Calculated properties

Q: What does one-shot HSE06 on r2SCAN+rVV10 orbitals and geometries give for a substrate-free SnO₂ film (tetragonal rutile, P42/mnm) with (110) orientation and 6 layers of cations (2×1 cell, bare, doped with 1 Zn for Sn and 1 O vacancy per 43 Å² cell, dopants in the outermost cation layer) (remark: the same calculation in r2SCAN+rVV10 missed its lab check)?
A: The segregation energy from the film's middle (negative if favorable) is -1.878 eV per Zn.